rev-vdW-DF2 gives the surface step Al(Me-amd)* → Al* + Me-amd* on the mixed Al/Ru-terminated RuAl(110) surface (Me-amd: N,N'-dimethylacetamidinate) (remark: this method missed its lab check; DFT didn't follow the whole path) an intrinsic activation energy of the surface step, from the adsorbed reactant of 0.74 eV.

RPBE//rev-vdW-DF2 predicts that the reaction MoCp(CO)2(NO)* → MoCp(CO)2* + NO* on Mo(321) precovered with 1.8 (Cp) per nm² (1.67 nm² cell) (remark: an adsorbed state may be short-lived; the saddle has no imaginary mode on a rigid slab) has an intrinsic activation energy of the surface step, from the adsorbed reactant of 1.02 eV.

r2SCAN+rVV10//rev-vdW-DF2 gives the reaction Rh(acac)(CO)2* → Rh(acac)(CO)* + CO* on Rh(211) precovered with 7.3 CO per nm² (1.78 nm² cell, acac: acetylacetonate) (remark: the same calculation in rev-vdW-DF2 missed its lab check on clean surfaces' barriers; the slab's lower magnetic state isn't used) an intrinsic activation energy of the surface step, from the adsorbed reactant of 0.18 eV and a transition-state level on the energy profile, with the gas-phase reactant as zero of -2.92 eV.

optB88-vdW//rev-vdW-DF2 gives CH3OH(ads) → CH3O(ads) + H(ads) on Ru(0001) with 1.3 nm⁻² of preadsorbed 1,5-cyclooctadiene (1.59 nm² cell, cod: 1,5-cyclooctadiene) (remark: the same calculation in rev-vdW-DF2 missed its lab check on clean surfaces' barriers) an intrinsic activation energy of the surface step, from the adsorbed reactant of 0.65 eV and a reverse barrier referenced to the products adsorbed separately of 1.32 eV.

r2SCAN+rVV10//rev-vdW-DF2 predicts that the reaction SiH3CH3* → CH3* + SiH3* on Ru/Si-terminated CsCl-type RuSi(110) precovered with 3.1 PF3 per nm² (0.97 nm² cell) (remark: the same calculation in rev-vdW-DF2 missed its lab check on clean surfaces' barriers; it may split as it lands; the surface itself rearranges) has an intrinsic activation energy of the surface step, from the adsorbed reactant of 1.18 eV.

optB88-vdW//rev-vdW-DF2 gives the carbon-depositing step CNH2* → NH2* + C* on aluminum-terminated Ni2Al3(10-11) (remark: the same calculation in rev-vdW-DF2 missed its lab check) an intrinsic activation energy of the surface step, from the adsorbed reactant of 0.55 eV.

r2SCAN+rVV10//rev-vdW-DF2 gives the reaction SiHCl3* → SiCl3* + H* on Si-terminated IrSi(011) (axes b < a < c) precovered with 19.1 Ir per nm² (1.57 nm² cell) (remark: the same calculation in rev-vdW-DF2 missed its lab check on clean surfaces' barriers; the surface itself rearranges; it may split as it lands; further bonds break past the saddle) an intrinsic activation energy of the surface step, from the adsorbed reactant of 0.29 eV.

RPBE//rev-vdW-DF2 predicts that the reaction AlH3(N(CH3)3)* → AlH3* + N(CH3)3* on Al-terminated Al3Ta(110) precovered with 7.2 Cl per nm² (A = 1.4 nm²) (remark: the surface itself rearranges; an adsorbed state may be short-lived; the layer has a lower arrangement that the search missed; may include a further rebuilding of the surface; further bonds break past the saddle) has an intrinsic activation energy of the surface step, from the adsorbed reactant of 0.81 eV.

rev-vdW-DF2 predicts that the reaction CH2CHCHO* → CH2CHCO* + H* on Ni(111) (remark: this method missed its lab check) has an intrinsic activation energy of the surface step, from the adsorbed reactant of 0.51 eV and a transition-state level on the energy profile, with the gas-phase reactant as zero of -1.33 eV.

r2SCAN+rVV10//rev-vdW-DF2 gives the reaction Mo(C6H6)2* → Mo(C6H6)* + C6H6* on Si-terminated tetragonal MoSi2(112) precovered with 1.2 C6H6 per nm² (A = 1.65 nm²) (remark: the same calculation in rev-vdW-DF2 missed its lab check on clean surfaces' barriers; an adsorbed state may be short-lived; the path may rise further; only an estimate, as no saddle converged) an intrinsic activation energy of the surface step, from the adsorbed reactant of 0.01 eV.

optB88-vdW//rev-vdW-DF2 predicts that loss of one N(CH3)2 ligand from adsorbed Al(N(CH3)2)3 to give adsorbed Al(N(CH3)2)2 and adsorbed N(CH3)2 on Al/Ni-terminated NiAl(110) carrying 8.5 CO per nm² (A = 1.64 nm²) (remark: the same calculation in rev-vdW-DF2 missed its lab check on clean surfaces' barriers; the surface itself rearranges) has an intrinsic activation energy of the surface step, from the adsorbed reactant of 0.78 eV.

r2SCAN+rVV10//rev-vdW-DF2 predicts that the reaction Ti(N(CH3)2)2Cl2* → Ti(CH3NCH2)(N(CH3)2)Cl2* + H* on Si/Ti-terminated C54-TiSi2(131) (axes a < b < c) (remark: the same calculation in rev-vdW-DF2 missed its lab check; the barrier may be too low, as DFT didn't follow the whole path; it probably has a faster way to split) has an intrinsic activation energy of the surface step, from the adsorbed reactant of 1.14 eV and a transition-state level on the energy profile, with the gas-phase reactant as zero of -2.41 eV.

r2SCAN+rVV10//rev-vdW-DF2 predicts that the reaction Ta(NH3)Cp(CO)2* → TaCp(CO)2* + NH3* on N-terminated ε-TaN(10-11) (remark: the same calculation in rev-vdW-DF2 missed its lab check; a bond is so stretched that an adsorbate may be little more than its pieces; a pose with a barely broken bond is lower; further bonds break past the saddle) has an intrinsic activation energy of the surface step, from the adsorbed reactant of 0.57 eV.

RPBE//rev-vdW-DF2 gives the reaction HfHCp(NH)Cl* → HfHCpCl* + NH* on Hf/N-terminated HfN(100) an intrinsic activation energy of the surface step, from the adsorbed reactant of 1.86 eV.

RPBE//rev-vdW-DF2 predicts that the reaction RhF6* → RhF5* + F* on Si-terminated MnP-type RhSi(011) (axes b < a < c) precovered with 7.6 I per nm² (1.58 nm² cell) (remark: the layer rearranges into a higher form than its reference, and a lower one may exist) has an intrinsic activation energy of the surface step, from the adsorbed reactant of 0.14 eV and an E_TS(covered) − E_TS(clean), both relative to the gas phase of 2.83 eV.

rev-vdW-DF2 gives splitting of CHCHCH* into co-products C2H2* and CH* on the (111) face of platinum (remark: this method missed its lab check) an intrinsic activation energy of the surface step, from the adsorbed reactant of 1.10 eV.

optB88-vdW//rev-vdW-DF2 predicts that the bond-breaking step CH3CH(CH3)OH* → CH3CH(CH3)O* + H* on chlorine-precovered iridium (111), 7.8 Cl nm⁻² (A = 1.03 nm²) (remark: the same calculation in rev-vdW-DF2 missed its lab check on clean surfaces' barriers; the layer rearranges into a higher form than its reference, and a lower one may exist; the barrier may be too high, as the path starts above the reactants' lowest state; the search may have missed a lower arrangement of the layer) has an intrinsic activation energy of the surface step, from the adsorbed reactant of 1.36 eV.

optB88-vdW//rev-vdW-DF2 gives the reaction SiCl4* → SiCl3* + Cl* on Si-terminated CoSi2(111) precovered with 3.4 (Cp) per nm² (1.49 nm² cell) (remark: the same calculation in rev-vdW-DF2 missed its lab check on clean surfaces' barriers; the barrier may be too high, as the path starts above the reactants' lowest state; the surface itself rearranges; the layer rearranges into a higher form than its reference, and a lower one may exist; the search may have missed a lower arrangement of the layer; the barrier may be too low, as DFT didn't follow the whole path) an intrinsic activation energy of the surface step, from the adsorbed reactant of 1.55 eV and a transition-state level on the energy profile, with the gas-phase reactant as zero of 0.96 eV.

r2SCAN+rVV10//rev-vdW-DF2 gives adsorbed Si(CH3)(CHCH2) splitting into adsorbed SiCHCH2 and CH3 on θ-CuAl2(101) (Al/Cu-terminated) (remark: the same calculation in rev-vdW-DF2 missed its lab check; the surface itself rearranges) an intrinsic activation energy of the surface step, from the adsorbed reactant of 1.32 eV.

optB88-vdW//rev-vdW-DF2 predicts that the SiH3Cl* → SiH3* + Cl* step on Ni-terminated δ-Ni2Si(100), indexed with b < a < c, at an Si precoverage of 13.4 nm⁻² (A = 1.05 nm²) (remark: the same calculation in rev-vdW-DF2 missed its lab check on clean surfaces' barriers) has an intrinsic activation energy of the surface step, from the adsorbed reactant of 0.62 eV and a transition-state level on the energy profile, with the gas-phase reactant as zero of 0.17 eV.

optB88-vdW//rev-vdW-DF2 predicts that the reaction CH3NC(CH3)(O)O* → CH3NC(CH3)O* + O* on Cu(111) (remark: the same calculation in rev-vdW-DF2 missed its lab check) has an intrinsic activation energy of the surface step, from the adsorbed reactant of 0.15 eV.

optB88-vdW//rev-vdW-DF2 gives the reaction Sc(Me-amd)Cp2* → Sc(Me-amd)(Cp)* + (Cp)* on Al/Sc-terminated Al3Sc(111) precovered with 3.4 C2H5 per nm² (2.03 nm² cell, Me-amd: N,N'-dimethylacetamidinate) (remark: the same calculation in rev-vdW-DF2 missed its lab check on clean surfaces' barriers) an intrinsic activation energy of the surface step, from the adsorbed reactant of 1.12 eV.

rev-vdW-DF2 predicts that SiHCH3(ads) → CH3(ads) + SiH(ads) on NiSi(010) (Ni–Si termination, axis order b < a < c) (remark: this method missed its lab check) has an intrinsic activation energy of the surface step, from the adsorbed reactant of 0.86 eV.

RPBE//rev-vdW-DF2 predicts that the elementary step WF6* → WF5* + F* on the Si termination of tetragonal WSi2(112) at 6.4 nm⁻² Cl precoverage (A = 1.24 nm²) (remark: the surface itself rearranges; the layer has a lower arrangement that the search missed; may include a further rebuilding of the surface; the reactant is unbound in this method, so this means little) has an intrinsic activation energy of the surface step, from the adsorbed reactant of 0.63 eV.